Simulation summary

crystal; theory; remark; result
IrGe4 (0001)/V2AlC (0001) interface; r2SCAN+rVV10; -; "interface separation energy 4.20 J/m^2; closest atomic contact across the interface 2.41 angstrom; work function difference (IrGe4 minus V2AlC) -0.267 eV"
In (001)/Nb6C5 (021) interface, fit 2; r2SCAN+rVV10; -; "interface separation energy 2.05 J/m^2; closest atomic contact across the interface 2.31 angstrom; work function difference (In minus Nb6C5) 0.705 eV"
K3P (0001)/MoSe2 (0001) interface; r2SCAN+rVV10; -; "interface separation energy 0.412 J/m^2; closest atomic contact across the interface 3.33 angstrom; interface dipole (ID) -2.14 eV"
Na (110)/MnSb (10-10) interface, fit 2; r2SCAN+rVV10; -; "interface separation energy 1.26 J/m^2; closest atomic contact across the interface 3.06 angstrom; work function difference (Na minus MnSb) -1.73 eV"
Pnnm Pd2B(010) on Pbcm PbO(100); r2SCAN+rVV10; this method failed a lab check: work of separation; interface separation energy 0.792 J/m^2
Ir (111)/monoclinic MoO2 (100) interface, fit 3; r2SCAN+rVV10; -; "interface separation energy 2.50 J/m^2; closest atomic contact across the interface 2.02 angstrom; work function difference (Ir minus MoO2) 1.23 eV"
AlAs (110)/GaAs (110) interface; r2SCAN+rVV10; -; "interface separation energy 1.84 J/m^2; closest atomic contact across the interface 2.45 angstrom; interface dipole (ID) -0.0979 eV"
P63/mmc Cr2AlC(0001) on P63/mmc Pm(0001); r2SCAN+rVV10; -; "interface separation energy 3.29 J/m^2; closest atomic contact across the interface 2.67 angstrom; work function difference (Cr2AlC minus Pm) 1.39 eV"
Sc3InN (110)/RbDyO2 (10-14) interface; r2SCAN+rVV10; this method failed a lab check: work of separation; interface separation energy 1.19 J/m^2
Im-3m Nb(100) on I4/mcm BaTe2(112); r2SCAN+rVV10; this method failed a lab check: work of separation; interface separation energy 2.53 J/m^2
P-6m2 WC(11-20) on Fm-3m Cu(111), fit 2; r2SCAN+rVV10; -; "interface separation energy 3.53 J/m^2; closest atomic contact across the interface 1.98 angstrom; work function difference (WC minus Cu) -0.265 eV"
Fm-3m Ir(110) on P21/m ZrSe3(001); r2SCAN+rVV10; this method failed a lab check: work of separation; interface separation energy 2.35 J/m^2